Calculations on CoZnOSe in P3m1, #156 with CHGNet 0.3.0 (machine-learned potential) yield an elastic stiffness c44 of 17.85 GPa, a Poisson's ratio (Hill) of 0.383, a polycrystalline longitudinal sound velocity of 4.030 km/s, a S-wave velocity of the polycrystalline material of 1.754 km/s and an elastic Debye temperature θ_D of 229.4 K. With MACE-MPA-0 (machine-learned potential), we obtain for Sc3AlN4 in R-3m an elastic stiffness c44 of 138.7 GPa, a Poisson's ratio (Hill) of 0.217, a polycrystalline longitudinal sound velocity of 9.888 km/s, a S-wave velocity of the polycrystalline material of 5.941 km/s and an elastic Debye temperature θ_D of 886.6 K.